crystal; system; functional; remark; min. E_seg, E(most stable segregation site) − E(most stable site in bulk Cu) [eV]
Mo-doped Σ9 (221)[1-10] symmetric tilt grain boundary in fcc Cu; solute coverage 1.3 atoms/nm²; r2SCAN meta-GGA; this method missed its lab check; -0.20